Crystal & Space group & Case & Method & Remark & Volume [Å³ per atom] \\
\hline
Y₃Sb₂S & P3̄m1 & - & PBEsol & - & 26 \\
Pb₂CGe & P4̄m2 & - & PBEsol & - & 25 \\
NbRhZn & I4mm & - & PBEsol & - & 15 \\
Ca₂AuCu & P4/mmm & - & PBEsol & - & 22 \\
CuAgCdSnS₄ & I4̄ & - & PBEsol+D3(BJ)+U & - & 21 \\
Mn₄Fe₃Ni & Fmm2 & - & r2SCAN & - & 10 \\
YMnSi & P4/nmm & - & HSE06 & doubtful & 20 \\
Li₂MgSnTe₄ & P2/m & - & mBEEF & - & 26 \\
Ti2Rh4SiGe & Cmmm & +1.5% biaxial strain in the (001) plane & HSE06 & - & 14 \\
AgAuSn₈ & C222 & +2% (100) biaxial strain & BEEF-vdW & doubtful: it relaxed to a cell whose proportions differ from the given one's by over 8% & 28 \\
NaHS & P2₁/m & - & r2SCAN & - & 17 \\
TiAg₂Al & Fm3̄m & - & EAM (force field) & - & 18 \\
Cs₂SnF₆ & P3̄m1 & - & r2SCAN+SOC & - & 19 \\
La₂Pd₂GeAs & P6̄m2 & - & r2SCAN & - & 23 \\
In₂SnBi₂ & C2/m & +1% (100) biaxial strain & PET-MAD-S 1.6 (machine-learned potential) & doubtful: it relaxed to a cell whose proportions differ from the given one's by over 8% & 30 \\
LiSc₂NbO₆ & R3 & - & LDA & - & 11 \\